{"formula": "elementary step AlH(CH3)2* → AlH(CH3)* + CH3* on θ-CuAl2(001) with Al termination", "xc": "harmonic transition-state theory on rev-vdW-DF2", "remark": "this method missed its lab check on barriers", "log10 of the rate constant of the forward reaction in s⁻¹ at 200 °C": 9.7, "log10 of the rate constant of the forward reaction in s⁻¹ at 300 °C": 10.0, "log10 of the rate constant of the forward reaction in s⁻¹ at 400 °C": 10.2, "log10 of the backward rate constant in site⁻¹ s⁻¹ at 300 °C and unit coverages": 9.4, "log10 of the reaction probability per incident gas molecule at 300 °C": 0.0}
{"formula": "reaction Ta((CH3)3CNH)(NH2)* → Ta((CH3)3CNH)(NH)* + H* on N-terminated ε-TaN(10-11)", "xc": "harmonic transition-state theory on r2SCAN+rVV10//rev-vdW-DF2", "remark": "the same calculation in rev-vdW-DF2 missed its lab check on barriers", "log10 of the rate constant of the forward reaction in s⁻¹ at 200 °C": 5.0, "log10 of the rate constant of the forward reaction in s⁻¹ at 300 °C": 6.6, "log10 of the rate constant of the forward reaction in s⁻¹ at 400 °C": 7.7, "log10 of the backward rate constant in site⁻¹ s⁻¹ at 300 °C and unit coverages": -3.7}
{"formula": "splitting of surface-bound SiHN(C(CH3)(NCH3))(CH3) into surface-bound SiN(C(CH3)(NCH3))(CH3) and one hydrogen adatom on the (111) face of iridium", "xc": "harmonic transition-state theory on r2SCAN+rVV10//rev-vdW-DF2", "remark": "the same calculation in rev-vdW-DF2 missed its lab check on barriers", "log10 of the rate constant of the forward reaction in s⁻¹ at 200 °C": 4.9, "log10 of the rate constant of the forward reaction in s⁻¹ at 300 °C": 6.3, "log10 of the rate constant of the forward reaction in s⁻¹ at 400 °C": 7.2, "log10 of the backward rate constant in site⁻¹ s⁻¹ at 300 °C and unit coverages": 5.4}
{"formula": "SiFCH3* dissociation to CH3* + SiF* over the Ru/Si-terminated CsCl-type RuSi(110) slab", "xc": "harmonic transition-state theory on optB88-vdW//rev-vdW-DF2", "remark": "the same calculation in rev-vdW-DF2 missed its lab check on barriers", "log10 of the rate constant of the forward reaction in s⁻¹ at 200 °C": 0.5, "log10 of the rate constant of the forward reaction in s⁻¹ at 300 °C": 2.6, "log10 of the rate constant of the forward reaction in s⁻¹ at 400 °C": 4.1, "log10 of the backward rate constant in site⁻¹ s⁻¹ at 300 °C and unit coverages": 9.1}
{"formula": "reaction Ti(N(CH3)2)2(NH3)Cl* → Ti(N(CH3)2)2(HCl)(NH2)* on N/Ti-terminated TiN(100)", "xc": "harmonic transition-state theory on rev-vdW-DF2", "remark": "this method missed its lab check on barriers", "log10 of the rate constant of the forward reaction in s⁻¹ at 200 °C": -2.5, "log10 of the rate constant of the forward reaction in s⁻¹ at 300 °C": 0.4, "log10 of the rate constant of the forward reaction in s⁻¹ at 400 °C": 2.4}
{"formula": "reaction MoCp(CO)2(NO)* → MoCp(CO)2* + NO* on Mo(321)", "xc": "harmonic transition-state theory on rev-vdW-DF2", "remark": "this method missed its lab check on barriers; it probably has a faster way to split; only an estimate, as no saddle converged", "log10 of the rate constant of the forward reaction in s⁻¹ at 200 °C": 8.1, "log10 of the rate constant of the forward reaction in s⁻¹ at 300 °C": 9.2, "log10 of the rate constant of the forward reaction in s⁻¹ at 400 °C": 9.9, "log10 of the backward rate constant in site⁻¹ s⁻¹ at 300 °C and unit coverages": 6.7, "log10 of the reaction probability per incident gas molecule at 300 °C": 0.0}
{"formula": "dissociation step *CHCHO → *HCO + *CH on the (10-15) facet of Ru", "xc": "harmonic transition-state theory on r2SCAN+rVV10//rev-vdW-DF2", "remark": "the same calculation in rev-vdW-DF2 missed its lab check on barriers", "log10 of the rate constant of the forward reaction in s⁻¹ at 200 °C": 3.9, "log10 of the rate constant of the forward reaction in s⁻¹ at 300 °C": 5.5, "log10 of the rate constant of the forward reaction in s⁻¹ at 400 °C": 6.7, "log10 of the backward rate constant in site⁻¹ s⁻¹ at 300 °C and unit coverages": -0.6}
{"formula": "reaction Al(C2H5)2(Cp)* → Al(C2H5)2* + (Cp)* on Al-terminated Al3Ti(110)", "xc": "harmonic transition-state theory on r2SCAN+rVV10//rev-vdW-DF2", "remark": "the same calculation in rev-vdW-DF2 missed its lab check on barriers; the barrier may be far too high, as the path may not begin at the reactant's lowest pose; DFT didn't follow the whole path", "log10 of the rate constant of the forward reaction in s⁻¹ at 200 °C": 6.6, "log10 of the rate constant of the forward reaction in s⁻¹ at 300 °C": 7.8, "log10 of the rate constant of the forward reaction in s⁻¹ at 400 °C": 8.7, "log10 of the backward rate constant in site⁻¹ s⁻¹ at 300 °C and unit coverages": 2.6, "log10 of the reaction probability per incident gas molecule at 300 °C": -1.3}
{"formula": "conversion of the ring species cyclo[CCCH2CH2CHCHCHCH2]* to cyclo[CCCH2CHCHCHCHCH2]* with release of H* onto Al/Ir-terminated IrAl(110)", "xc": "harmonic transition-state theory on optB88-vdW//rev-vdW-DF2", "remark": "the same calculation in rev-vdW-DF2 missed its lab check on barriers", "log10 of the rate constant of the forward reaction in s⁻¹ at 200 °C": 6.4, "log10 of the rate constant of the forward reaction in s⁻¹ at 300 °C": 7.6, "log10 of the rate constant of the forward reaction in s⁻¹ at 400 °C": 8.5, "log10 of the backward rate constant in site⁻¹ s⁻¹ at 300 °C and unit coverages": 2.5}
{"formula": "breakup of surface-bound CH2OH into an adsorbed HCHO fragment and one hydrogen adatom on the scandium/silicon-terminated (010) face of ScSi (c the shortest axis, b the longest)", "xc": "harmonic transition-state theory on r2SCAN+rVV10//rev-vdW-DF2", "remark": "the same calculation in rev-vdW-DF2 missed its lab check on barriers", "log10 of the rate constant of the forward reaction in s⁻¹ at 200 °C": 5.9, "log10 of the rate constant of the forward reaction in s⁻¹ at 300 °C": 7.0, "log10 of the rate constant of the forward reaction in s⁻¹ at 400 °C": 7.8, "log10 of the backward rate constant in site⁻¹ s⁻¹ at 300 °C and unit coverages": -0.3}
{"formula": "reaction Al(CH3CH(CH2)CH3)2(dmap)* → Al(CH3CH(CH2)CH3)2* + dmap* on Al/Ni-terminated NiAl(110)", "case": "dmap: 1-dimethylamino-2-propoxide", "xc": "harmonic transition-state theory on RPBE//rev-vdW-DF2", "remark": "only an estimate, as no saddle converged; the reactant is unbound in this method, so this means little", "log10 of the rate constant of the forward reaction in s⁻¹ at 200 °C": 5.2, "log10 of the rate constant of the forward reaction in s⁻¹ at 300 °C": 6.6, "log10 of the rate constant of the forward reaction in s⁻¹ at 400 °C": 7.6}
{"formula": "iodine transfer from adsorbed SiHI to the Si-terminated (10-11) surface of hexagonal MoSi2 to form adsorbed SiH", "xc": "harmonic transition-state theory on RPBE//rev-vdW-DF2", "remark": "the surface itself rearranges", "log10 of the rate constant of the forward reaction in s⁻¹ at 200 °C": 9.8, "log10 of the rate constant of the forward reaction in s⁻¹ at 300 °C": 10.3, "log10 of the rate constant of the forward reaction in s⁻¹ at 400 °C": 10.6, "log10 of the backward rate constant in site⁻¹ s⁻¹ at 300 °C and unit coverages": 5.3}
{"formula": "SiH3SiH2SiH2* → SiH2SiH2* + SiH3* on Si-terminated NiSi2(111)", "xc": "harmonic transition-state theory on r2SCAN+rVV10//rev-vdW-DF2", "remark": "the same calculation in rev-vdW-DF2 missed its lab check on barriers", "log10 of the rate constant of the forward reaction in s⁻¹ at 200 °C": 3.3, "log10 of the rate constant of the forward reaction in s⁻¹ at 300 °C": 4.8, "log10 of the rate constant of the forward reaction in s⁻¹ at 400 °C": 5.9, "log10 of the backward rate constant in site⁻¹ s⁻¹ at 300 °C and unit coverages": -4.3}
{"formula": "scission of surface-bound CH2NH into surface-bound CH2 and NH on the Al/Rh termination of RhAl(110)", "xc": "harmonic transition-state theory on rev-vdW-DF2", "remark": "this method missed its lab check on barriers", "log10 of the rate constant of the forward reaction in s⁻¹ at 200 °C": 3.4, "log10 of the rate constant of the forward reaction in s⁻¹ at 300 °C": 5.2, "log10 of the rate constant of the forward reaction in s⁻¹ at 400 °C": 6.4, "log10 of the backward rate constant in site⁻¹ s⁻¹ at 300 °C and unit coverages": 3.8, "log10 of the reaction probability per incident gas molecule at 300 °C": -1.1}
{"formula": "the reaction cyclo[CH(SiCl3)CHCHCHCH]* → cyclo[CH(SiCl2)CHCHCHCH]* + Cl* on Si-terminated NbSi2(10-12)", "xc": "harmonic transition-state theory on optB88-vdW//rev-vdW-DF2", "remark": "the same calculation in rev-vdW-DF2 missed its lab check on barriers; the surface itself rearranges", "log10 of the rate constant of the forward reaction in s⁻¹ at 200 °C": -0.5, "log10 of the rate constant of the forward reaction in s⁻¹ at 300 °C": 1.9, "log10 of the rate constant of the forward reaction in s⁻¹ at 400 °C": 3.6, "log10 of the backward rate constant in site⁻¹ s⁻¹ at 300 °C and unit coverages": -4.9, "log10 of the reaction probability per incident gas molecule at 300 °C": -5.6}
{"formula": "the reaction CCO* → CO* + C* on Rh(211)", "xc": "harmonic transition-state theory on RPBE//rev-vdW-DF2", "log10 of the rate constant of the forward reaction in s⁻¹ at 200 °C": 8.8, "log10 of the rate constant of the forward reaction in s⁻¹ at 300 °C": 9.6, "log10 of the rate constant of the forward reaction in s⁻¹ at 400 °C": 10.2, "log10 of the backward rate constant in site⁻¹ s⁻¹ at 300 °C and unit coverages": 0.4}
{"formula": "formation of Co(Me-amd)* and O* from CoO(Me-amd)* on the (0001) surface of cobalt", "case": "Me-amd: N,N'-dimethylacetamidinate", "xc": "harmonic transition-state theory on rev-vdW-DF2", "remark": "this method missed its lab check on barriers", "log10 of the rate constant of the forward reaction in s⁻¹ at 200 °C": 2.5, "log10 of the rate constant of the forward reaction in s⁻¹ at 300 °C": 4.2, "log10 of the rate constant of the forward reaction in s⁻¹ at 400 °C": 5.4, "log10 of the backward rate constant in site⁻¹ s⁻¹ at 300 °C and unit coverages": 6.0}
{"formula": "the reaction Al(CH3)Cl* → AlCl* + CH3* on Ni(111)", "xc": "harmonic transition-state theory on RPBE//rev-vdW-DF2", "log10 of the rate constant of the forward reaction in s⁻¹ at 200 °C": 7.6, "log10 of the rate constant of the forward reaction in s⁻¹ at 300 °C": 8.3, "log10 of the rate constant of the forward reaction in s⁻¹ at 400 °C": 8.9, "log10 of the backward rate constant in site⁻¹ s⁻¹ at 300 °C and unit coverages": 9.1}
{"formula": "surface reaction WO2Cl2(ads) + Al(ads) → WO2Cl(ads) + AlCl(ads) on W(110)", "xc": "harmonic transition-state theory on rev-vdW-DF2", "remark": "this method missed its lab check on barriers; a pose with a barely broken bond is lower; the barrier may be too low, as DFT didn't follow the whole path", "log10 k_fwd (s⁻¹ per site, unit coverages) at 200 °C": 10.7, "log10 k_fwd (s⁻¹ per site, unit coverages) at 300 °C": 11.1, "log10 k_fwd (s⁻¹ per site, unit coverages) at 400 °C": 11.4}
{"formula": "Co(CO)3* → Co(CO)2* + CO* on Si-terminated CoSi2(111) with 16.1 preadsorbed Si atoms/nm²", "case": "lateral cell area: 1.12 nm²", "xc": "harmonic transition-state theory on r2SCAN+rVV10//rev-vdW-DF2", "remark": "the same calculation in rev-vdW-DF2 missed its lab check on clean surfaces' barriers", "log10 of the rate constant of the forward reaction in s⁻¹ at 200 °C": 10.0, "log10 of the rate constant of the forward reaction in s⁻¹ at 300 °C": 10.5, "log10 of the rate constant of the forward reaction in s⁻¹ at 400 °C": 10.9, "log10 of the backward rate constant in site⁻¹ s⁻¹ at 300 °C and unit coverages": 8.7}
{"formula": "reaction SiH3SiH2* → SiH3* + SiH2* on Si/Ti-terminated C54-TiSi2(131) (axes a < b < c)", "xc": "harmonic transition-state theory on RPBE//rev-vdW-DF2", "remark": "an adsorbate has partly split", "log10 of the rate constant of the forward reaction in s⁻¹ at 200 °C": 11.9, "log10 of the rate constant of the forward reaction in s⁻¹ at 300 °C": 12.1, "log10 of the rate constant of the forward reaction in s⁻¹ at 400 °C": 12.2}
{"formula": "decomposition Al(CH3)ClI* → Al(CH3)I* + Cl* over Al-terminated γ-TiAl(110)", "xc": "harmonic transition-state theory on optB88-vdW//rev-vdW-DF2", "remark": "the same calculation in rev-vdW-DF2 missed its lab check on barriers", "log10 of the rate constant of the forward reaction in s⁻¹ at 200 °C": 10.6, "log10 of the rate constant of the forward reaction in s⁻¹ at 300 °C": 11.0, "log10 of the rate constant of the forward reaction in s⁻¹ at 400 °C": 11.3, "log10 of the backward rate constant in site⁻¹ s⁻¹ at 300 °C and unit coverages": 12.2, "log10 of the reaction probability per incident gas molecule at 300 °C": 0.0}
{"formula": "Si3H8* decomposition to SiH3SiH2* and SiH3* over the Si-terminated (210) facet of TiSi (lattice parameters ordered b < c < a)", "xc": "harmonic transition-state theory on RPBE//rev-vdW-DF2", "remark": "an adsorbate has partly split; it probably has a faster way to split", "log10 of the rate constant of the forward reaction in s⁻¹ at 200 °C": 9.8, "log10 of the rate constant of the forward reaction in s⁻¹ at 300 °C": 10.3, "log10 of the rate constant of the forward reaction in s⁻¹ at 400 °C": 10.6}
{"formula": "the reaction CH3* → CH2* + H* on Al/Sc-terminated Al3Sc(111)", "xc": "harmonic transition-state theory on optB88-vdW//rev-vdW-DF2", "remark": "the same calculation in rev-vdW-DF2 missed its lab check on barriers", "log10 of the rate constant of the forward reaction in s⁻¹ at 200 °C": 3.2, "log10 of the rate constant of the forward reaction in s⁻¹ at 300 °C": 4.9, "log10 of the rate constant of the forward reaction in s⁻¹ at 400 °C": 6.1, "log10 of the backward rate constant in site⁻¹ s⁻¹ at 300 °C and unit coverages": 1.5}